DFT results

HSE06 ΔSCF on r²SCAN+rVV10 geometries run on amorphous InGaZnO4 with 6.9 OH groups/nm², C atom (in C6H15O3Si; bonded to 2 H, O and C; C-O 1.44 Å, C-C 1.51 Å; one of 2 alike) of the adsorbed product of the step O-H* + Si(OEt)4 → O-Si(OEt)3* + EtOH, surface coverage 0.86 nm⁻² (remark: its lab check passed, but had no case like this; one small patch, and a learned potential made the glass; the surface is metastable, as it has a lower form; the product may have lower forms) finished: carbon 1s ionisation energy referred to the adsorbate-free surface's vacuum level after calibration against a single measured line = 291.61 eV
one-shot HSE06 on r²SCAN+rVV10 orbitals and geometries run on freestanding (111)-oriented film of cubic ZrO2 (P-43m, 5 cation layers thick), in-plane lattice relaxed, with areas as cut, bare, held to its symmetry (remark: not checked against measurements; keeps its phase only while its symmetry is held; the k-mesh can miss a band edge) finished: ionization energy of the surface with the higher vacuum level = 8.15 eV, ionisation potential referenced to the lower of the two faces' vacuum levels = 8.05 eV, depth of the conduction band minimum below the higher of the two surface vacuum levels = 2.62 eV, electron affinity (E_vac − EC), lower-E_vac surface = 2.51 eV, theoretical energy gap (counting any surface states) = 5.53 eV
harmonic transition-state theory on optB88-vdW//rev-vdW-DF2 run on C2(ads) → 2 C(ads) on CoAl(110) (Al/Co termination) (remark: the same calculation in rev-vdW-DF2 missed its lab check on barriers; the program warned about an electronic state; the saddle has no imaginary mode on a rigid slab; the surface itself rearranges) finished: log10 kf(200 °C) in s⁻¹ = -0.5, log10 kf(300 °C) in s⁻¹ = 1.8, log10 kf(400 °C) in s⁻¹ = 3.5
r²SCAN ΔSCF on r²SCAN+rVV10 geometries run on Al2O3 (amorphous, bare surface), Cl atom (in Cl3Hf; bonded to Hf; Cl-Hf 2.35 Å) of reacted HfCl4 (split into Cl3Hf (on Al and O) and Cl (on Al)), surface coverage 0.90 nm⁻² (remark: its lab check passed, but had no case like this; one small patch, and a learned potential made the glass; other products may be lower) finished: chlorine 2p3/2 ionisation energy referred to the adsorbate-free surface's vacuum level after calibration against a single measured line = 204.99 eV
r²SCAN with semicore states run on amorphous In-Ga-Zn oxide (In:Ga:Zn = 3:2:1), In atom (bonded to 5 O at 2.06 to 2.30 Å), defect-free, quenched sample 2 (remark: such values missed their lab check, which had only other elements; a learned potential made the glass) finished: ¹¹⁵In nuclear quadrupole coupling constant (C_Q) = 371 MHz
transition-state theory on r²SCAN+rVV10 run on amorphous WO3 with 4.1 OH per nm² (a model of tungsten's native oxide), carrying the product of O-H* + MoO2Cl2 → O-MoO2Cl* + HCl, reaction MoO2Cl* + H2 → MoHOCl(OH)*, 1.46 nm² surface unit cell, gas-phase pressure of 10 Pa (remark: not checked against measurements; one patch of a glass that a learned potential made; the precursor's own reaction is doubtful; with estimated vibrations) finished: log10 of the prefactor of the reaction from the adsorbed state in s⁻¹ at 250 °C = 9.4, log10[k(250 °C)/s⁻¹] for the adsorbed precursor state reacting = -7.2
DD-RSH-CAM run on InAl7N8 in Cm, interstitial C atom, ordered alloy (remark: a lower state may be missing; this method missed its lab check) finished: (0/-) acceptor level above the valence band = 4.26 eV, (0/-) acceptor level below the conduction band = 0.97 eV, (-/2-) double acceptor level above the valence band = 4.66 eV, (-/2-) double acceptor level below the conduction band = 0.57 eV
optB88-vdW//rev-vdW-DF2 run on Ru(EtCp)2 adsorbed on Ru(10-11) (remark: the same calculation in rev-vdW-DF2 missed its lab check) finished: adsorbate binding energy (negative = attractive) = -1.61 eV, formation energy with Ru(s), CH4(g) and H2(g) as reference states = 12.50 eV